Calculations on the aqueous conversion of [Ru(NH2OH)2(H2O)4]³⁺ (octahedral, doublet, ligand bound by 1 O on N and 1 amine N, protonated at O on N and amine N) to [Ru(NH2OH)2(H2O)4]³⁺ (octahedral, doublet, ligand bound by 2 O on N, protonated at amine N ×2) (ligand, in any protonation state: hydroxylamine) with LC-ωPBE-D3(BJ)/SMD//B3LYP-D4 with no outer waters (remark: not checked against measurements) yield a standard Gibbs energy change at 25 °C of 3.1 kJ/mol.
With ωB97M-V/SMD//B3LYP-D4 with 12 explicit outer waters and a learned potential's vibrations, we obtain for the aqueous conversion of [TiOF(OH)3]²⁻ (trigonal bipyramidal, singlet) to [TiOF(OH)3(H2O)]²⁻ (octahedral, singlet) (balancing H2O in the liquid state) (remark: not checked against measurements; unsure by about 10 kJ/mol) a standard Gibbs energy change at 25 °C of 19.0 kJ/mol.
Calculations on the aqueous conversion of [Zn(C6H5O7)(OH)(H2O)]²⁻ (distorted trigonal bipyramidal, singlet, ligand bound by 1 alcohol OH and 2 carboxyl O, protonated at coordinated alcohol O) to [Zn(C6H5O7)(OH)(H2O)2]²⁻ (square pyramidal, singlet, ligand bound by 1 alcohol OH and 1 carboxyl O, protonated at coordinated alcohol O) (balanced by liquid water; ligand, in any protonation state: citrate) with r²SCAN-D4/SMD//B3LYP-D4 with no outer waters (remark: not checked against measurements) yield a standard Gibbs energy change at 25 °C of 24.2 kJ/mol.
With PBE0-D3(BJ)/SMD//B3LYP-D4 with no outer waters, we obtain for the aqueous conversion of [Ta(C2O4)(OH)4]⁻ (distorted octahedral, singlet, ligand bound by 2 carboxyl O) to [TaO(C2O4)(OH)2(H2O)]⁻ (octahedral, singlet, ligand bound by 2 carboxyl O) (balanced by liquid water; ligand, in any protonation state: oxalate) (remark: not checked against measurements) a standard Gibbs energy change at 25 °C of 3.3 kJ/mol.